Compound & Symmetry & Case & Method & Remark & Result & lab value \\
\hline
NiWO4 & P21212 & - & r2SCAN+U & - & net magnetization 0.00 μB per atom & - \\
GeAs2S5 & P-1 & - & r2SCAN+rVV10 & - & computed band gap E$_g$ 2.03 eV & - \\
RbInTe2 & C2/c & - & r2SCAN+rVV10 & - & cell volume per atom 40.6 Å³/atom & - \\
FeO & Immm & gap: HSE06, wavelength: 589, thickness: 500 & an independent-particle absorption spectrum (r2SCAN+U, shifted to HSE06's gap) & - & computed absorption onset relative to the band gap 1.19 eV; index of refraction at 589 nm 2.26; birefringence at a wavelength of 589 nm 0.063 & FeO (wüstite, Fm-3m): refractive index = 2.32 (at 589 nm) \\
BaCo$_4$N$_2$ & P$\bar{1}$ & - & r2SCAN & the magnetic order is undecided & net magnetization 1.02 μB per atom & - \\
CaF$_2$ & P$\bar{6}$2m & - & an optimally tuned hybrid & - & computed band gap E$_g$ 12.42 eV & CaF2 (Fm-3m): band gap = 12.0 eV (approximate value) \\
Co2PdTe2 & I4/mmm & - & r2SCAN & the magnetic order is undecided & maximum on-site magnetic moment 1.74 Bohr magnetons; saturation magnetization 0.00 T; spin polarization ratio at the Fermi energy (absolute value) 0.00 %; FM stabilisation energy against the most favourable competing order -2 meV per magnetic atom & - \\
ZnWN2 & R3m & (0001) surface & r2SCAN & may be polar & γ$_{surf}$ 1.55 J/m2 & - \\
Au$_4$S & P$\bar{1}$ & - & r2SCAN+rVV10 & - & cell volume per atom 20.4 Å³/atom & - \\
(114) MgNi$_3$Pd$_4$ surface & P4/mmm & - & PBEsol & - & vacuum work function 4.88 eV & - \\
Cu$_2$Ti$_2$O$_5$ & C2 & - & r2SCAN & - & net magnetization 0.00 μB per atom & - \\
KRuO$_3$ & R$\bar{3}$ & - & HSE06 & - & net magnetization 0.00 μB per atom & - \\